monoclinic platinum palladium cobalt silicide Pt<sub>2</sub>PdCoSi<sub>4</sub> (Pm) by GGA-PBE => calculated density 9.684 g/cm^3, ⟨d<sub>NN</sub>⟩ 2.374 Å, a-axis length 5.459 Å, b 3.509 Å, c 5.978 Å, conventional unit-cell parameter β 90.48 °
tetragonal lead lanthanum tantalum oxide Pb<sub>2</sub>LaTaO<sub>6</sub> (P4/mmm) by r²SCAN => calculated density 8.509 g/cm^3, ⟨d<sub>NN</sub>⟩ 2.246 Å, a-axis length 4.332 Å, c 8.632 Å, average distance from the La site to its 6 nearest neighbors 2.249 Å
triclinic scandium indium gallium oxide Sc<sub>2</sub>InGaO<sub>6</sub> (P1), ordered, space group P1, 50% unlike pairs by GGA-PBE => calculated density 4.945 g/cm^3, ⟨d<sub>NN</sub>⟩ 1.995 Å, a-axis length 5.987 Å, b 6.414 Å, c 7.315 Å
monoclinic TiSiN<sub>2</sub>O (Cc) by DFT-LDA => calculated density 2.872 g/cm^3, ⟨d<sub>NN</sub>⟩ 1.702 Å, a-axis length 9.497 Å, b 5.774 Å, c 5.059 Å, conventional unit-cell parameter β 90.15 °
tetragonal cesium lead tin chloride Cs<sub>2</sub>PbSnCl<sub>6</sub> (P4/m) by GGA-PBEsol => calculated density 3.969 g/cm^3, ⟨d<sub>NN</sub>⟩ 2.935 Å, a-axis length 7.725 Å, c 5.640 Å, average distance from the Cl site to its 2 nearest neighbors 2.807 Å
trigonal tantalum tungsten carbide TaWC<sub>2</sub> (P-3m1) by GGA-PBEsol => calculated density 14.81 g/cm^3, ⟨d<sub>NN</sub>⟩ 2.216 Å, a-axis length 2.975 Å, c 5.688 Å, average distance from the W site to its 6 nearest neighbors 2.202 Å
monoclinic gallium aluminum sulfide GaAlS<sub>3</sub> (Cm) by GGA-PBEsol => calculated density 3.413 g/cm^3, ⟨d<sub>NN</sub>⟩ 2.294 Å, a-axis length 15.29 Å, b 3.612 Å, c 6.977 Å, conventional unit-cell parameter β 103.0 °
Si5O6 (P21/c) by rev-vdW-DF2 => calculated density 3.461 g/cm^3, ⟨d<sub>NN</sub>⟩ 1.759 Å, a-axis length 10.75 Å, b 4.117 Å, c 5.173 Å, conventional unit-cell parameter β 97.63 °
tetragonal barium manganese iron oxide Ba<sub>2</sub>MnFeO<sub>6</sub> (P4/mmm) by GGA-PBEsol => calculated density 6.703 g/cm^3, ⟨d<sub>NN</sub>⟩ 2.113 Å, a-axis length 3.906 Å, c 7.818 Å, average distance from the Ba site to its 12 nearest neighbors 2.763 Å
cubic gold chloride AuCl (Fm-3m) by GGA-PBEsol => calculated density 9.604 g/cm^3, ⟨d<sub>NN</sub>⟩ 2.719 Å, a-axis length 5.437 Å, average distance from the Au site to its 6 nearest neighbors 2.719 Å; vs lab value: AuCl (I41/amd): density = 7.57 g/cm³
rhombohedral Hg<sub>6</sub>Se<sub>5</sub>Te (R3) by DFT-LDA => calculated density 8.226 g/cm^3, ⟨d<sub>NN</sub>⟩ 2.645 Å, a-axis length 7.522 Å, c 21.34 Å, average distance from the Hg site to its 4 nearest neighbors 2.664 Å
trigonal Al<sub>2</sub>InGa<sub>3</sub>N<sub>3</sub>As<sub>3</sub> (P31m) by r²SCAN => calculated density 5.255 g/cm^3, ⟨d<sub>NN</sub>⟩ 2.103 Å, a-axis length 6.239 Å, c 6.044 Å, average distance from the As site to its 4 nearest neighbors 2.395 Å